At the DFT-r2SCAN level, a (114) slab of YAgIn2 (I4/mmm, #139) shows a work function Φ of 3.86 eV.